First-principles data

Compound, Symmetry, System, Theory, Remark, E_surf [J/m2], measured
trigonal IrPd2NiSi2 (11-20) surface, "P3m1, trigonal", 4.0 Å film, PBE, doubtful: it includes the strain energy of another functional's geometry, 1.59, -
Pd (110) surface, -, 9.6 Å film, MEAM (force field), -, 1.73, "Pd (fcc, Fm-3m): mean surface energy = 2.1 J/m²"